First-principles data

Ca2FeScO6 [P2_1/c] / r²SCAN+U / volume 11.2 Å³ per atom
Li3Bi3Te2O12 [Ia-3d] / DFT (PBEsol) / volume 12.4 Å³ per atom